Task: estimate the r²SCAN+rVV10 on rescaled PBEsol geometries result for an atomic Cl adsorbate on the (110)-oriented surface of AlNi (space group Pm-3m, no. 221) (Cl at the step of the unreconstructed (5 4 -1) vicinal (step line [1-11], 10.5 Å terraces, 9.9 Å of step per Cl), neighbours 1 edge Al and 1 edge Ni) (remark: not checked against measurements).
Answer: relative energy vs. the lowest-energy terrace site, smaller of 2 distinct values -0.68 eV and relative energy vs. the lowest-energy terrace site, larger of 2 distinct values -0.56 eV

Task: estimate the GGA-PBEsol result for an atomic C adsorbate on the (100)-oriented surface of TiN (space group Fm-3m, no. 225) (C at the step of the unreconstructed (501) vicinal (step line [010], 10.5 Å terraces, 8.4 Å of step per C), neighbours 1 edge N and 1 edge Ti) (remark: not checked against measurements; the surface rearranges with the guest at the step, so a lower structure may exist).
Answer: energy relative to the most stable terrace site -1.23 eV